Computed values

With HSE06+D3(BJ), we obtain for HfNI [P4/nmm] (in the unit cell of ThNI) (remark: without LO-TO splitting) a highest phonon wavenumber at q = 0 (without LO–TO splitting) of 560 cm-1.
With optB88-vdW, we obtain for SnSSe [P6$_{3}$mc] (remark: without LO-TO splitting) a highest phonon wavenumber at q = 0 (without LO–TO splitting) of 300 cm-1.
With PBEsol, we obtain for InGaNAs [Pmc2$_{1}$] (remark: without LO-TO splitting) a highest phonon wavenumber at q = 0 (without LO–TO splitting) of 571 cm-1.
Calculations on Ta$_{2}$RhCu [P4/mmm] with HSE06 (remark: without LO-TO splitting) yield a highest phonon wavenumber at q = 0 (without LO–TO splitting) of 210 cm-1.